Computed values

BeSc2SiN4 in I-42m, on the lattice of BeAl2SiN4 / HSE06 / calculated bandgap energy: 2.03 eV
triclinic C₁₂H₁₂Cl₄CuN₂ in P-1 / BEEF-vdW / magnetic moment: 0.03 μ_B/atom
tetragonal K₂PtBr₆ in P4/mnc / HSE06@PBE / calculated bandgap energy: 2.39 eV
orthorhombic ScCoC₂ in Amm2 / RPA@PBEsol (remark: doubtful: it includes the strain energy of another functional's geometry) / E_form: -0.33 eV/atom
triclinic WSBr₄ in P-1, in the unit cell of WSCl₄ / r²SCAN+rVV10 / calculated lowest direct bandgap: 1.410 eV
Sr2AgCuS2F2 in P-4m2 / TASK / strong-absorption onset (α = 10 μm⁻¹): 4.233 eV / optical reflectance for 589 nm light: 13.77 % / refractive index n (λ = 589 nm): 2.180 / k (589 nm): 0.000 / refractive index n (λ = 193 nm): 2.250 / k (193 nm): 1.371
KMnCl3 in Pm-3m, -1% biaxial strain in the (111) plane / r²SCAN+rVV10 (remark: doubtful) / directionally averaged hole effective mass (harmonic mean): 1.226 m₀
monoclinic Mg₂CuF₈ in C2/m / SevenNet-0 (machine-learned potential) / isotropic shear modulus μ (Hill approximation): 15.33 GPa / VRH-averaged elastic modulus E: 41.92 GPa / Voigt-Reuss-Hill Poisson ratio ν_VRH: 0.367 / aggregate compressional wave velocity V_P: 4.558 km/s / transverse acoustic velocity v_T in polycrystalline form: 2.089 km/s / θ_D from the mean sound velocity: 311.9 K
rhombohedral S in R-3, at 2 GPa / DSH / calculated lowest direct bandgap: 3.542 eV
rhombohedral LiTaSe₃ in R3c / HSE06 / wavenumber of the lowest-lying optical phonon at the Brillouin zone centre (negative if imaginary): 57.71 1/cm
orthorhombic Bi₃NbO₇ in C222₁ / r2SCAN / mean atomic volume: 14.9 Å³/atom
monoclinic KCN₅O₂ in Cc / LDA / calculated lowest direct bandgap: 2.748 eV
FeCo4Pt in P6/mmm / EAM (force field) / mean atomic volume: 11.6 Å³/atom
monoclinic Sc₄PTeSeS in P2/m / r2SCAN / mean atomic volume: 20.5 Å³/atom
monoclinic Y₃Sc₃C₂ in C2/m, C2/m-ordered, unlike-pair fraction 61% / LDA (remark: doubtful: it includes the strain energy of another functional's geometry) / E_form: -0.21 eV/atom
tetragonal Ca₃V₂O₇ in I4/mmm / HSE06 (remark: doubtful: it includes the strain energy of another functional's geometry) / E_form: -2.79 eV/atom